At the PET-OMAD-S (machine-learned potential) level, TaTi$_{3}$Si$_{4}$ (#47) (+0.8% uniaxial strain parallel to [100]) shows an average volume per atom of 15 A^3/atom.
At the WC level, HfSi2 (Fm-3m) shows a density of states within about 0.2 eV of the Fermi energy of 0.757 states/eV per atom and an average Fermi velocity of 5.199 10⁵ m/s.
According to DFT (PBE), Cd2SSe (R3m) (+1.5% biaxial strain in the (0001) plane, other dimensions held) has an average nearest-neighbor distance of 2.629 angstrom, a minimum distance from Cd to its nearest neighbors of 2.586 angstrom and a longest Cd–neighbour distance in the first coordination sphere of 2.703 angstrom.
According to HSE06@PBE, a sheet of Ga2TeSe (+2% uniaxial strain in its plane, at right angles to a shortest lattice vector) has a calculated minimum vertical band gap of 1.829 eV.